First-principles data

Be2 Pd1 Rh1 [Fm-3m], (331) face by DFT-PBEsol → surface energy 2.73 J/m2